W$_{2}$MoTe$_{3}$SSe$_{2}$, sheet / PET-MAD-S 1.6+D3(BJ) (machine-learned potential) / heat of formation -0.35 eV/atom
monoclinic SnSi$_{3}$O$_{8}$ (P2, no. 3) / PBE+D3 (remark: doubtful: it includes the strain energy of another functional's geometry) / heat of formation -2.25 eV/atom
monoclinic In$_{2}$AlGaP$_{4}$ (Cm, no. 8) / MACE-MPA-0 (machine-learned potential) / heat of formation -0.35 eV/atom
trigonal TaVC (P3m1, no. 156) / PW91 (remark: doubtful: it includes the strain energy of another functional's geometry) / heat of formation -0.53 eV/atom
orthorhombic Hf$_{2}$ZrW$_{2}$N$_{5}$ (Imm2, no. 44) / DFT (PBEsol) / heat of formation -1.24 eV/atom
BiSb3Te6 (Pm), sheet, 1 layer / LAK (remark: doubtful: it includes the strain energy of another functional's geometry) / heat of formation -0.02 eV/atom
Mg3Cd (P63/mmc) / MACE-MPA-0 (machine-learned potential) / heat of formation -0.07 eV/atom; vs measured: formation enthalpy = -0.058 eV/atom (D019)
orthorhombic ZrPtSi (Pnma, no. 62) / r2SCAN meta-GGA (remark: doubtful: it includes the strain energy of another functional's geometry) / heat of formation -1.22 eV/atom
trigonal BeZnSe$_{2}$ (P3m1, no. 156) / DFT (PBE) / heat of formation -0.70 eV/atom
monoclinic WMo$_{3}$Te$_{4}$SSe$_{3}$ (Pm, no. 6) / r²SCAN+rVV10 / heat of formation -0.50 eV/atom
ScInAl2N4 (R-3m) / PET-MAD-S 1.6+D3(BJ) (machine-learned potential) / heat of formation -1.26 eV/atom
MnFePtNi5 (P4/mmm) / DFT (PBEsol) / heat of formation -0.12 eV/atom
hexagonal InGaSe$_{2}$ (P6$_{3}$mc, no. 186), sheet, number of layers: 1 / optB88-vdW (remark: doubtful: it includes the strain energy of another functional's geometry) / heat of formation -0.50 eV/atom
Ni4GeSi (Pmn21) / BLYP (remark: doubtful: it includes the strain energy of another functional's geometry) / heat of formation -0.15 eV/atom
rhombohedral perovskite LAO / DFT (PBEsol) (remark: doubtful: it includes the strain energy of another functional's geometry) / heat of formation -3.46 eV/atom; vs measured: formation enthalpy = -1801.6 kJ/mol (perovskite, 298 K)
monoclinic PtPd$_{2}$NiSi$_{4}$ (Pm, no. 6) / DFT (PBEsol) / heat of formation -0.63 eV/atom